Calculated properties

VGaO3 (Cmcm), (010) surface, 18.1 Å film
functional: optB88-vdW
remark: not the ground state
DOS within ~0.2 eV of EF: 0.374 states/eV per atom
spin polarization ratio near the Fermi energy: 100 %
largest atomic spin magnetic moment: 1.893 μ_B

Mg2Pt4Pd2B (I4/mmm), (101) surface, 4.6 Å film
functional: DFT (PBEsol)
specific surface energy: 1.77 J/m²

Au3InSbBi (P2_1/m), neutral Sb vacancy defect (VSb), 24-atom supercell, referenced to the pure elements
functional: hybrid DFT (HSE06)
remark: doubtful: it includes the strain energy of another functional's geometry
ΔEf: 0.30 eV

GeAl2O4 (Ama2), neutral Al antisite on the Ge site (AlGe), 42-atom supercell
functional: hybrid DFT (HSE06)
calculated widest band gap in the vicinity of the Fermi level: 2.561 eV
calculated ε(lowest unoccupied) − ε(highest occupied): 2.561 eV
total spin magnetic moment of the cell: 1 μ_B
largest atomic spin magnetic moment: 0.117 μ_B